Relaxed structures from a DFT study of these cases:
- a Ga vacancy with added H near the interface of amorphous SiO2 on β-Ga2O3(-201)
- a Ga vacancy near the interface of amorphous SiO2 on β-Ga2O3(-201)

They can include metastable forms and reference structures, such as a clean host or a free molecule. Learned potentials proposed many of the starting structures, and made any amorphous part.

A periodic cell (Ga59HO156Si33), relaxed in r2SCAN:
249
Lattice="10.5862 0 0 0.3246 10.5813 0 0 0 27.0751" pbc="T T T"
Ga 4.12 6.838 0.307
Ga 8.015 0.584 0.382
Ga 10.281 2.884 0.645
Ga 1.779 4.759 0.686
O 9.803 1.1 0.843
O 3.535 5.161 0.832
O 5.846 7.165 0.908
O 8.071 9.384 0.899
O 1.449 3.021 1.106
O 8.987 6.533 1.065
O 2.087 0.321 1.221
Ga 6.399 8.829 1.333
O 10.786 8.875 1.27
O 6.961 1.631 1.419
O 3.055 7.995 1.385
O 4.138 2.37 1.471
O 6.316 4.467 1.462
O 5.157 10.101 1.524
O 9.09 3.854 1.582
O 0.857 5.97 1.692
Ga 4.577 4.081 2.211
Ga 0.175 0.067 2.281
Ga 5.334 1.202 2.342
Ga 7.461 3.228 2.313
Ga 6.606 6.094 2.337
Ga 9.059 8.442 2.273
Ga 2.494 2.085 2.397
Ga 1.505 7.535 2.437
Ga 3.549 9.595 2.42
Ga 9.715 5.451 2.548
O 7.227 7.982 2.983
O 0.81 1.518 3.305
O 1.736 9.304 3.33
O 9.546 10.04 3.261
O 3.001 3.671 3.389
O 5.103 5.665 3.396
O 10.069 7.272 3.421
O 3.51 0.731 3.451
O 5.798 2.859 3.457
O 7.973 5.295 3.461
O 6.383 0.081 3.641
O 8.55 2.264 3.656
O 0.157 4.37 3.738
O 4.563 8.523 3.681
O 2.353 6.524 3.791
Ga 8.054 0.589 4.165
Ga 10.249 2.671 4.197
Ga 1.872 4.808 4.235
Ga 4.075 6.858 4.283
Ga 6.221 9.024 4.268
Ga 1.574 9.405 5.225
Ga 3.423 0.92 5.292
Ga 5.6 3.064 5.262
Ga 7.787 5.194 5.305
Ga 9.966 7.303 5.291
O 1.062 7.755 5.848
O 5.105 1.386 5.869
O 7.287 3.522 5.875
O 9.47 5.64 5.897
O 3.248 9.822 5.855
O 0.066 0.034 5.961
O 7.897 0.685 6.046
O 2.261 2.137 6.027
O 6.598 6.387 6.043
O 8.736 8.482 5.984
O 10.094 2.803 6.064
O 4.451 4.248 6.072
O 1.709 4.917 6.094
O 3.888 7.021 6.128
O 6.035 9.132 6.093
Ga 0.708 1.552 7.045
Ga 9.427 10.023 7.001
Ga 6.112 0.331 7.091
Ga 8.313 2.441 7.088
Ga 2.899 3.659 7.089
Ga 10.508 4.54 7.108
Ga 5.067 5.764 7.123
Ga 2.103 6.656 7.101
Ga 7.233 7.875 7.105
Ga 4.26 8.779 7.136
O 9.515 1.196 8.067
O 1.132 3.295 8.094
O 3.31 5.411 8.143
O 0.546 6.076 8.101
O 5.49 7.538 8.146
O 2.71 8.19 8.124
O 7.627 9.636 8.06
O 4.902 10.325 8.15
O 6.783 1.819 8.184
O 8.943 3.946 8.156
O 10.432 8.93 8.19
O 1.716 0.464 8.259
O 3.927 2.58 8.316
O 6.104 4.701 8.338
O 8.235 6.816 8.384
Ga 1.511 9.382 8.842
Ga 3.373 0.926 8.922
Ga 5.596 3.033 8.931
Ga 9.97 7.269 8.859
Ga 7.781 5.12 8.985
Ga 9.393 1.318 9.925
Ga 7.5 9.813 9.872
Ga 1.013 3.409 9.959
Ga 3.163 5.527 10.008
Ga 5.301 7.648 9.996
O 9.197 10.207 10.362
O 0.483 1.753 10.499
O 2.691 3.838 10.544
O 4.868 5.971 10.569
O 7.013 8.134 10.609
O 3.198 1.079 10.742
O 10.389 4.574 10.709
O 9.89 7.402 10.666
H 7.739 7.493 10.739
O 1.339 9.445 10.667
O 5.541 3.121 10.786
O 7.559 5.023 10.831
O 2.026 6.732 10.778
O 4.222 8.859 10.776
O 6.179 0.123 11.126
O 8.335 2.26 11.182
Ga 10.19 9.11 11.615
Ga 0.383 6.168 11.682
Ga 2.596 8.35 11.729
Ga 8.897 4.058 11.792
Ga 5.854 4.838 11.766
Ga 1.477 0.694 11.859
Ga 3.563 2.777 11.942
Ga 4.576 10.441 11.99
Ga 6.426 1.928 12.05
O 10.414 0.181 12.582
O 2.89 9.981 12.699
O 4.73 1.55 12.769
O 4.235 4.388 12.761
O 0.698 7.869 12.804
O 8.821 8.882 12.82
Ga 7.314 9.753 12.823
O 1.95 2.294 12.87
O 1.427 5.088 12.929
O 9.378 5.614 12.853
Ga 9.131 1.332 12.99
O 6.862 3.622 13.13
O 3.454 7.283 13.091
O 6.06 6.263 13.176
O 9.696 3.032 13.268
O 7.264 7.12 13.332
O 5.615 9.388 13.306
O 7.419 0.903 13.354
Ga 3.076 5.573 13.496
Ga 0.826 3.502 13.685
Ga 5.046 7.766 13.812
Si 8.535 6.283 14.053
Si 0.366 7.933 14.407
Si 6.903 3.849 14.775
O 9.492 7.313 14.856
O 0.754 9.398 14.936
O 7.845 5.162 15.006
O 1.386 6.875 15.079
O 0.7 4.152 15.402
O 7.548 2.566 15.524
O 5.438 4.057 15.472
O 4.903 7.287 15.518
O 9.239 0.503 15.569
O 3.07 5.243 15.562
Si 1.401 5.494 15.901
Si 0.437 10.493 16.07
O 1.145 1.162 16.275
Si 8.067 1.311 16.378
O 3.161 2.893 16.395
Si 4.109 4.195 16.36
O 3.932 9.457 16.844
O 6.842 0.406 16.935
Si 4.877 8.119 16.855
O 6.415 8.538 17.202
Si 2.082 2.065 17.274
O 0.901 5.85 17.375
O 0.434 9.63 17.428
O 8.893 1.775 17.684
O 4.402 4.689 17.88
O 4.238 7.26 18.085
Si 6.752 9.866 18.051
O 3.041 1.154 18.185
O 8.045 4.169 18.188
O 1.242 2.975 18.328
Si 3.802 10.206 18.291
Si 10.742 6.283 18.745
O 9.119 6.45 18.71
Si 4.835 5.961 18.822
O 6.44 6.152 18.808
Si 8.418 2.751 18.858
Si 0.972 9.254 18.906
O 5.347 10.197 18.856
Si 7.869 5.495 19.103
O 2.554 9.536 19.106
O 7.988 9.589 19.066
O 0.76 7.688 19.217
O 7.065 2.186 19.565
Si 0.586 3.481 19.733
O 0.516 5.097 19.771
O 9.676 2.871 19.863
O 10.559 10.117 19.859
O 4.28 5.889 20.338
Si 9.015 9.829 20.302
O 7.866 5.013 20.647
Si 6.955 1.567 21.07
O 1.374 3.077 21.062
O 8.137 0.486 21.158
O 5.515 0.875 21.312
O 9.106 8.567 21.318
O 3.331 10.282 21.72
Si 4.378 5.597 21.946
Si 7.289 4.375 22.025
O 3.539 2.31 22.12
O 7.324 2.76 22.088
Si 4.14 0.831 22.162
O 5.722 4.734 22.184
Si 2.331 3.343 22.331
O 3.019 4.805 22.356
O 0.899 8.784 22.533
Si 9.839 8.658 22.769
Si 2.173 9.781 22.81
O 4.509 6.893 22.914
O 8.269 4.933 23.172
O 1.187 0.589 23.275
O 9.301 10.008 23.505
O 9.335 7.349 23.582
O 4.517 0.562 23.712
O 1.488 3.089 23.719
O 3.066 9.203 24.023
Si 8.275 6.232 24.134
O 6.738 6.659 24.245
Si 0.941 1.713 24.388
Si 5.229 7.205 24.368
O 5.545 8.791 24.604
Si 4.408 9.908 24.641
O 9.951 1.6 24.757
Si 9.017 0.243 24.898
O 8.714 5.804 25.613
O 4.296 6.712 25.577
O 7.695 0.722 25.663
O 1.702 1.403 25.8
O 9.941 9.692 25.916
O 4.103 10.445 26.138
O 0.243 7.217 26.307
O 1.819 9.356 26.33
Si 2.277 0.149 26.668
O 10.719 4.625 26.709
Si 0.386 8.767 26.694
Si 9.795 6.031 26.769

A periodic cell (Ga59HO156Si33), relaxed in r2SCAN:
249
Lattice="10.5862 0 0 0.3246 10.5813 0 0 0 27.0751" pbc="T T T"
Ga 4.133 6.857 0.32
Ga 8.029 0.599 0.393
Ga 10.302 2.895 0.664
Ga 1.796 4.774 0.698
O 9.82 1.111 0.842
O 3.553 5.177 0.839
O 5.862 7.185 0.91
O 8.087 9.399 0.908
O 1.474 3.031 1.106
O 8.996 6.534 1.066
O 2.099 0.326 1.217
Ga 6.413 8.849 1.343
O 10.796 8.88 1.275
O 6.979 1.654 1.422
O 3.069 8.011 1.396
O 4.157 2.39 1.48
O 6.335 4.488 1.468
O 5.17 10.122 1.524
O 9.112 3.869 1.594
O 0.877 5.985 1.704
Ga 4.599 4.101 2.225
Ga 0.198 0.08 2.286
Ga 7.48 3.249 2.324
Ga 6.627 6.115 2.341
Ga 9.076 8.462 2.286
Ga 5.353 1.222 2.35
Ga 2.515 2.105 2.407
Ga 3.566 9.613 2.429
Ga 1.522 7.55 2.455
Ga 9.736 5.469 2.558
O 7.245 7.999 2.988
O 0.829 1.537 3.305
O 1.75 9.322 3.338
O 9.568 10.059 3.264
O 3.021 3.691 3.399
O 5.126 5.688 3.407
O 10.09 7.291 3.428
O 3.524 0.748 3.456
O 5.821 2.884 3.464
O 7.994 5.319 3.466
O 6.409 0.098 3.636
O 8.576 2.283 3.66
O 4.586 8.539 3.681
O 0.181 4.387 3.751
O 2.379 6.543 3.809
Ga 8.077 0.609 4.169
Ga 10.273 2.687 4.212
Ga 1.895 4.827 4.254
Ga 4.101 6.879 4.303
Ga 6.24 9.046 4.272
Ga 1.595 9.427 5.239
Ga 3.441 0.938 5.303
Ga 5.629 3.095 5.273
Ga 7.813 5.226 5.31
Ga 9.987 7.331 5.302
O 5.128 1.411 5.85
O 7.32 3.554 5.874
O 9.499 5.665 5.903
O 1.084 7.775 5.86
O 3.272 9.835 5.853
O 0.093 0.054 5.987
O 7.93 0.715 6.041
O 2.287 2.159 6.045
O 8.763 8.514 5.989
O 10.126 2.821 6.078
O 4.483 4.276 6.093
O 1.739 4.941 6.116
O 6.63 6.41 6.075
O 6.056 9.154 6.092
O 3.925 7.048 6.151
Ga 9.443 10.055 7.025
Ga 6.132 0.366 7.08
Ga 0.733 1.571 7.074
Ga 8.347 2.459 7.088
Ga 2.937 3.674 7.109
Ga 10.549 4.568 7.114
Ga 2.122 6.681 7.124
Ga 7.251 7.926 7.116
Ga 5.093 5.801 7.151
Ga 4.284 8.8 7.162
O 7.66 9.681 8.047
O 9.535 1.216 8.099
O 6.8 1.87 8.132
O 1.165 3.319 8.116
O 8.979 3.984 8.142
O 0.558 6.109 8.12
O 2.721 8.217 8.122
O 4.91 10.361 8.107
O 3.35 5.438 8.161
O 5.543 7.585 8.204
O 10.441 8.969 8.234
O 1.75 0.494 8.282
O 3.96 2.604 8.342
O 6.128 4.731 8.365
O 8.258 6.879 8.398
Ga 1.537 9.414 8.847
Ga 3.421 0.942 8.948
Ga 7.814 5.171 8.885
Ga 9.988 7.309 8.894
Ga 5.636 3.045 8.951
Ga 7.436 9.912 9.852
Ga 9.373 1.345 9.979
Ga 1.057 3.4 9.981
Ga 3.244 5.563 10.022
Ga 5.438 7.76 10.091
O 0.468 1.77 10.547
O 9.137 10.251 10.466
O 2.722 3.883 10.58
O 4.931 6.059 10.622
O 5.926 0.434 10.694
O 9.911 7.362 10.708
O 4.187 8.912 10.713
O 1.334 9.437 10.668
O 3.148 1.14 10.752
O 5.574 3.274 10.788
O 10.405 4.531 10.763
O 7.652 5.255 10.828
O 2.059 6.727 10.775
O 7.032 8.386 10.838
O 8.199 2.468 10.913
H 8.014 6.135 11.071
Ga 10.222 9.094 11.618
Ga 0.441 6.136 11.664
Ga 2.622 8.376 11.702
Ga 5.796 4.872 11.841
Ga 1.505 0.712 11.882
Ga 6.474 1.871 11.87
Ga 8.958 3.897 11.856
Ga 4.627 10.495 11.9
Ga 3.576 2.801 11.977
O 10.493 0.13 12.62
Ga 7.397 9.323 12.625
O 4.792 1.593 12.727
O 2.956 9.997 12.688
O 4.214 4.423 12.829
O 0.744 7.8 12.801
O 1.978 2.296 12.916
O 9.326 5.47 12.898
O 7.432 0.66 12.998
O 1.391 5.051 12.956
O 9.049 8.881 13.048
O 6.874 3.651 13.091
O 3.443 7.282 13.066
O 6.087 6.351 13.187
O 5.674 9.377 13.193
O 9.675 2.798 13.294
Ga 9.153 1.002 13.387
O 7.327 7.107 13.427
Ga 3.019 5.599 13.528
Ga 0.781 3.445 13.693
Ga 4.989 7.836 13.79
Si 8.541 6.157 14.124
Si 0.329 7.877 14.375
Si 6.846 3.789 14.737
O 9.528 7.152 14.92
O 0.712 9.337 14.956
O 7.8 5.072 15.073
O 1.403 6.856 15.064
O 7.45 2.427 15.396
O 0.648 4.134 15.4
O 9.217 0.512 15.46
O 5.401 3.998 15.469
O 4.855 7.3 15.482
O 3.036 5.208 15.583
Si 1.363 5.475 15.891
Si 0.421 10.453 16.056
O 1.105 1.13 16.263
Si 8.001 1.262 16.34
O 3.127 2.842 16.374
Si 4.07 4.148 16.354
Si 4.824 8.082 16.846
O 3.888 9.427 16.845
O 6.835 0.317 16.924
O 6.362 8.479 17.226
Si 2.047 2.037 17.265
O 0.854 5.84 17.36
O 0.325 9.649 17.438
O 8.857 1.764 17.602
O 4.365 4.628 17.88
O 4.177 7.2 18.054
Si 6.71 9.807 18.066
O 2.993 1.124 18.185
O 7.992 4.125 18.169
O 1.213 2.96 18.308
Si 3.754 10.175 18.289
Si 10.678 6.263 18.719
O 9.056 6.42 18.669
Si 8.387 2.705 18.82
Si 4.782 5.915 18.81
O 6.386 6.106 18.796
Si 0.902 9.24 18.903
O 5.301 10.167 18.852
Si 7.82 5.456 19.081
O 2.487 9.508 19.081
O 7.939 9.545 19.089
O 0.68 7.674 19.194
O 7.052 2.108 19.527
Si 0.546 3.462 19.712
O 0.445 5.075 19.746
O 9.648 2.815 19.815
O 10.506 10.1 19.872
O 4.234 5.868 20.329
Si 8.968 9.791 20.326
O 7.845 4.984 20.627
O 1.325 3.077 21.05
Si 6.921 1.536 21.054
O 8.09 0.447 21.18
O 5.475 0.856 21.287
O 9.077 8.53 21.333
O 3.301 10.252 21.7
Si 4.348 5.579 21.941
Si 7.262 4.358 22.009
Si 4.099 0.812 22.138
O 3.496 2.29 22.069
O 7.292 2.742 22.05
O 5.696 4.716 22.16
Si 2.297 3.326 22.314
O 2.991 4.784 22.349
O 0.877 8.758 22.531
Si 9.819 8.628 22.783
Si 2.15 9.757 22.804
O 4.491 6.868 22.913
O 8.238 4.911 23.162
O 1.171 0.569 23.263
O 9.282 9.979 23.515
O 9.321 7.315 23.589
O 4.474 0.562 23.69
O 1.47 3.067 23.706
O 3.05 9.185 24.013
Si 8.257 6.201 24.142
O 6.723 6.636 24.255
Si 0.928 1.69 24.381
Si 5.217 7.2 24.363
O 5.54 8.791 24.552
Si 4.393 9.898 24.623
O 9.938 1.584 24.74
Si 9.008 0.228 24.903
O 8.712 5.771 25.615
O 4.289 6.737 25.585
O 7.691 0.712 25.672
O 1.698 1.383 25.787
O 9.95 9.693 25.921
O 4.104 10.429 26.124
O 0.231 7.216 26.301
O 1.825 9.341 26.334
Si 2.28 0.137 26.667
O 0.147 4.631 26.718
Si 0.389 8.761 26.702
Si 9.793 6.025 26.77

A periodic cell (Ga59HO156Si33), relaxed in r2SCAN:
249
Lattice="10.5862 0 0 0.3246 10.5813 0 0 0 27.0751" pbc="T T T"
Ga 4.126 6.849 0.311
Ga 8.019 0.597 0.383
Ga 10.289 2.895 0.651
Ga 1.787 4.77 0.692
O 9.807 1.111 0.842
O 3.542 5.172 0.84
O 5.851 7.178 0.911
O 8.075 9.397 0.901
O 1.457 3.031 1.11
O 8.994 6.54 1.064
O 2.089 0.328 1.221
Ga 6.403 8.843 1.336
O 10.788 8.883 1.271
O 6.967 1.646 1.419
O 3.06 8.007 1.388
O 4.143 2.384 1.475
O 6.324 4.485 1.467
O 5.16 10.115 1.523
O 9.099 3.868 1.587
O 0.869 5.979 1.703
Ga 4.586 4.094 2.218
Ga 0.184 0.077 2.281
Ga 5.34 1.216 2.344
Ga 7.468 3.243 2.315
Ga 6.614 6.111 2.342
Ga 9.066 8.457 2.273
Ga 2.502 2.098 2.404
Ga 1.516 7.545 2.446
Ga 3.555 9.607 2.424
Ga 9.724 5.465 2.551
O 7.235 7.997 2.985
O 0.816 1.531 3.307
O 1.74 9.314 3.334
O 9.554 10.053 3.261
O 3.009 3.684 3.396
O 5.114 5.679 3.406
O 10.079 7.287 3.421
O 3.513 0.742 3.454
O 5.806 2.876 3.458
O 7.984 5.318 3.467
O 6.391 0.094 3.635
O 8.56 2.281 3.653
O 0.165 4.387 3.749
O 4.572 8.533 3.68
O 2.366 6.541 3.808
Ga 8.06 0.607 4.157
Ga 10.257 2.686 4.2
Ga 1.883 4.822 4.244
Ga 4.091 6.871 4.3
Ga 6.228 9.04 4.268
Ga 1.586 9.413 5.231
Ga 3.433 0.926 5.299
Ga 5.608 3.089 5.264
Ga 7.795 5.221 5.313
Ga 9.976 7.316 5.286
O 5.116 1.406 5.855
O 7.3 3.546 5.866
O 9.481 5.658 5.911
O 1.066 7.766 5.862
O 3.259 9.827 5.856
O 0.078 0.038 5.974
O 7.911 0.708 6.033
O 2.273 2.148 6.035
O 8.752 8.486 6.003
O 10.108 2.816 6.069
O 4.462 4.27 6.083
O 1.722 4.931 6.107
O 6.606 6.406 6.062
O 3.911 7.039 6.148
O 6.046 9.149 6.09
Ga 0.723 1.56 7.05
Ga 9.422 10.045 6.999
Ga 6.12 0.356 7.08
Ga 8.321 2.466 7.083
Ga 2.918 3.668 7.1
Ga 10.522 4.545 7.111
Ga 2.124 6.664 7.104
Ga 7.223 7.907 7.121
Ga 5.083 5.785 7.153
Ga 4.274 8.79 7.163
O 7.652 9.672 8.047
O 9.527 1.207 8.065
O 1.148 3.311 8.105
O 0.557 6.088 8.112
O 2.706 8.202 8.118
O 4.897 10.353 8.111
O 6.795 1.854 8.152
O 8.954 3.971 8.159
O 3.331 5.432 8.157
O 5.528 7.577 8.197
O 10.422 8.961 8.225
O 1.725 0.477 8.273
O 3.936 2.591 8.326
O 6.108 4.708 8.353
O 8.217 6.838 8.41
Ga 9.952 7.284 8.765
Ga 1.524 9.395 8.838
Ga 3.394 0.934 8.936
Ga 5.606 3.031 8.948
Ga 7.777 5.13 8.998
Ga 9.416 1.326 9.915
Ga 7.439 9.911 9.856
Ga 1.056 3.423 9.971
Ga 3.227 5.579 10.023
Ga 5.452 7.742 10.092
O 9.16 10.248 10.436
O 0.494 1.776 10.515
O 2.72 3.892 10.569
O 4.92 6.049 10.605
O 3.146 1.129 10.742
O 10.428 4.586 10.738
O 9.832 7.362 10.655
O 4.178 8.887 10.707
O 1.301 9.403 10.659
O 5.937 0.392 10.756
O 5.534 3.189 10.791
O 7.597 5.046 10.843
O 1.999 6.735 10.754
O 7.06 8.358 10.803
H 8.889 7.264 10.906
O 8.354 2.292 11.141
Ga 2.615 8.358 11.702
Ga 10.266 9.22 11.674
Ga 8.912 4.048 11.788
Ga 5.885 4.861 11.774
Ga 0.472 6.107 11.752
Ga 1.52 0.754 11.898
Ga 4.599 10.47 11.894
Ga 6.388 1.855 11.957
Ga 3.591 2.822 11.962
O 10.459 0.237 12.621
Ga 7.381 9.367 12.643
O 2.915 9.987 12.669
O 4.718 1.556 12.764
O 4.271 4.422 12.792
O 0.737 7.812 12.791
Ga 9.066 1.319 12.901
O 1.98 2.321 12.907
O 9.384 5.61 12.856
O 9.011 8.78 12.912
O 1.461 5.048 12.984
O 7.401 0.657 13.064
O 6.865 3.578 13.108
O 3.451 7.268 13.053
O 6.092 6.317 13.199
O 5.652 9.364 13.171
O 9.678 3 13.272
O 7.295 7.125 13.468
Ga 3.102 5.574 13.558
Ga 0.807 3.468 13.726
Ga 5.007 7.81 13.785
Si 8.563 6.217 14.107
Si 0.372 7.887 14.396
Si 6.895 3.768 14.748
O 9.545 7.207 14.924
O 0.758 9.354 14.922
O 7.859 5.066 15.009
O 1.433 6.849 15.065
O 7.519 2.432 15.426
O 0.687 4.143 15.431
O 5.447 3.993 15.486
O 4.846 7.317 15.482
O 9.202 0.397 15.595
O 3.081 5.2 15.59
Si 1.408 5.482 15.916
Si 0.422 10.436 16.065
O 1.109 1.128 16.272
Si 8.037 1.237 16.368
O 3.152 2.838 16.397
Si 4.113 4.131 16.372
Si 4.831 8.097 16.85
O 3.888 9.435 16.867
O 6.803 0.369 16.957
O 6.367 8.503 17.214
Si 2.051 2.027 17.271
O 0.905 5.866 17.38
O 0.453 9.567 17.422
O 8.858 1.767 17.651
O 4.408 4.626 17.892
O 4.197 7.196 18.051
Si 6.713 9.827 18.068
O 2.989 1.119 18.207
O 8.017 4.151 18.176
O 1.219 2.959 18.311
Si 3.767 10.175 18.318
Si 10.721 6.266 18.747
O 9.099 6.431 18.691
Si 8.392 2.73 18.838
Si 4.817 5.923 18.813
O 6.42 6.136 18.8
Si 0.954 9.219 18.918
O 5.312 10.164 18.878
Si 7.85 5.478 19.091
O 2.533 9.493 19.142
O 7.952 9.549 19.078
O 0.728 7.662 19.256
O 7.045 2.165 19.554
Si 0.561 3.454 19.72
O 9.653 2.838 19.84
O 0.482 5.069 19.761
O 10.527 10.102 19.839
O 4.267 5.873 20.331
Si 8.99 9.807 20.301
O 7.855 5 20.637
Si 6.942 1.556 21.064
O 1.353 3.058 21.05
O 8.12 0.47 21.152
O 5.502 0.867 21.311
O 9.093 8.553 21.324
O 3.321 10.272 21.72
Si 4.365 5.583 21.941
Si 7.279 4.366 22.017
O 3.523 2.302 22.108
O 7.318 2.75 22.077
Si 4.126 0.823 22.159
O 5.711 4.72 22.177
Si 2.313 3.332 22.317
O 3.002 4.793 22.342
O 0.888 8.778 22.533
Si 9.829 8.651 22.773
Si 2.164 9.772 22.811
O 4.5 6.876 22.914
O 8.257 4.928 23.165
O 1.181 0.581 23.277
O 9.292 10.003 23.506
O 9.326 7.343 23.587
O 4.502 0.56 23.71
O 1.475 3.083 23.709
O 3.058 9.193 24.022
Si 8.267 6.222 24.134
O 6.73 6.648 24.25
Si 0.935 1.708 24.386
Si 5.221 7.199 24.365
O 5.539 8.787 24.588
Si 4.4 9.902 24.637
O 9.945 1.597 24.753
Si 9.011 0.242 24.898
O 8.714 5.793 25.612
O 4.29 6.717 25.581
O 7.691 0.724 25.664
O 1.701 1.404 25.797
O 9.938 9.695 25.917
O 4.101 10.439 26.136
O 0.24 7.222 26.305
O 1.817 9.359 26.331
Si 2.276 0.151 26.668
O 10.726 4.634 26.714
Si 0.384 8.771 26.696
Si 9.794 6.034 26.766
